Hf3TiO8 (hafnium titanium oxide) in No. 215 by DFT (r2SCAN) => calculated density 9.181 g/cm^3, mean nearest-neighbor separation 1.994 Å, lattice parameter a 5.048 Å, average nearest-neighbor distance at the 4-coordinate Ti site 1.857 Å
C1 Hf1 Mo1 N1 in No. 160, keeping the TiMoCN lattice by SCAN => near-Fermi-level density of states (DOS, window half-width ≈ 0.2 eV) 0.313 states/eV per atom, mean Fermi speed 6.334 10⁵ m/s
Sr4MgZr3O10 (strontium magnesium zirconium oxide) in No. 119 by DFT (PBEsol) => cell volume per atom 17 Å³/atom
HfTaNbC3 (hafnium tantalum niobium carbide) in No. 107 by DFT (PBEsol) => near-Fermi-level density of states (DOS, window half-width ≈ 0.2 eV) 0.310 states/eV per atom, direction-averaged Drude plasma frequency 6.447 eV, Drude plasma frequency for light polarized in the basal plane 6.307 eV, Drude plasma energy ħω_p along the c axis 6.720 eV, (ρλ)_avg over directions 9.233 10⁻¹⁶ Ω m², ρ0λ within the basal plane 9.592 10⁻¹⁶ Ω m²
Ge1 Pb2 Si1 in No. 12, keeping the Sn2GeSi lattice by DFT (PBE) => mean nearest-neighbor separation 2.524 Å, average nearest-neighbor distance at the 4-coordinate Pb site 2.836 Å
HfMo2N3 (hafnium molybdenum nitride) in No. 164 by PET-OMat-S (machine-learned potential) => formation energy per atom -0.7 eV atom⁻¹
intermetallic Ni4Zn in No. 166, -1.6% uniaxial strain parallel to [0001] by DFT (PBE) => cell volume per atom 11 Å³/atom
Se in No. 221, biaxially strained by +3.6% in the (001) plane by r2SCAN+D3(BJ) (remark: doubtful) => mean Fermi speed 15.03 10⁵ m/s, energy relative to the unstrained structure 25.97 meV per atom
KLaSn2O6 (potassium lanthanum tin oxide) in No. 123, biaxially strained by +3% in the (001) plane by revTPSS => theoretical minimum direct band gap 1.848 eV
beta-Si3N4 in P63/m by DFT (PBEsol) => direction-averaged hole mass mh (harmonic mean) 0.969 m_0
Ge3 O8 Sn1 in No. 65, -1.5% uniaxial strain parallel to [001] by PET-MAD-S 1.6 (machine-learned potential) => cell volume per atom 10 Å³/atom
Ge4 S3 Se1, 2D slab, keeping the Sn4S3Se lattice by rev-vdW-DF2 => mean nearest-neighbor separation 2.436 Å, vertical height h between the lowest and highest atoms 7.648 Å, average distance from the Ge site to its first coordination shell 2.657 Å
Ru in Fm-3m by DFT (PBE) => bulk modulus B 308 GPa; vs measured: Ru (P63/mmc): bulk modulus = 320.8 GPa (298 K, isothermal)
C1 N1 Nb1 Ta1 in No. 160 by DFT (PBE) => lattice parameter a 3.153 Å, c-axis lattice parameter 15.51 Å, calculated density 11.19 g/cm^3, mean nearest-neighbor separation 2.195 Å, distance from niobium to the closest atom in its first coordination shell 2.183 Å, maximum first-shell Nb–neighbour separation r_max 2.325 Å
Sb2 Se1 Te1 in No. 156 by rev-vdW-DF2 => formation energy per atom -0.2 eV atom⁻¹
Pb2HfSnO6 (lead hafnium tin oxide) in No. 25, +0.8% uniaxial strain parallel to [100] by HSE06@PBE => theoretical minimum direct band gap 3.728 eV
Sr4Nb2O9 (strontium niobium oxide) in No. 164 by DFT (r2SCAN) => theoretical E_gap 3.5 eV
ScNbCo2Bi2 in R3m, on the lattice of ScNbCo2Sb2 by DFT (LDA) => theoretical minimum direct band gap 1.155 eV
YLuO3 (yttrium lutetium oxide) in No. 155 by r2SCAN+rVV10 (remark: doubtful) => direction-averaged hole mass mh (harmonic mean) 1.768 m_0
Mo2 S1 Se3 in No. 187, biaxially strained by +1.5% in the (0001) plane by PBE+D3(BJ) => cell volume per atom 20 Å³/atom
Ba4PbO5 (barium lead oxide) in No. 139 by DFT (PBE) => calculated density 6.495 g/cm^3, mean nearest-neighbor separation 2.699 Å, lattice parameter a 3.931 Å, c-axis lattice parameter 27.67 Å, average nearest-neighbor distance at the 2-coordinate Pb site 2.647 Å
HfTiO4 (hafnium titanium oxide) in No. 115 by revTPSS => theoretical minimum direct band gap 2.455 eV
spinel MnIn2O4, biaxially strained by +0.75% in the (001) plane by AM05+U => largest local magnetic moment (spin contribution) 4.593 μB
NbPt2Se6 (niobium platinum selenide) in No. 164 by rev-vdW-DF2 => near-Fermi-level density of states (DOS, window half-width ≈ 0.2 eV) 0.373 states/eV per atom
Ge1 Hf1 O8 Si2 in No. 2 by DFT (LDA) => effective mass of electrons 0.50 m_0
Ge1 Ir1 Ni1 Si1 in No. 31 by DFT (PBEsol) => maximum first-shell Ge–neighbour separation r_max 2.815 Å
Al1 Fe1 N2 O8 in No. 5 by B3LYP => largest local magnetic moment (spin contribution) 4.091 μB
ZnGa2Se4 (zinc gallium selenide), 2D slab, keeping the ZnGa2S4 lattice by DFT (PBEsol) => electron affinity χ 3.5 eV
Al2 C1 P1 Tl1 in No. 99 by DFT (LDA) (remark: without LO-TO splitting) => maximum zone-center phonon frequency (no LO-TO splitting) 629 cm-1
TaNbN2 in C2 by DFT (PBEsol) => cell volume per atom 11 Å³/atom
HgGa2As2 (mercury gallium arsenide) in No. 65 by PBE+D3 (remark: doubtful: the k-mesh, or the interpolation on it, may be too coarse) => near-Fermi-level density of states (DOS, window half-width ≈ 0.2 eV) 0.417 states/eV per atom
V2STe2 in P-6m2 by PET-OMat-S (machine-learned potential) => formation energy per atom -0.4 eV atom⁻¹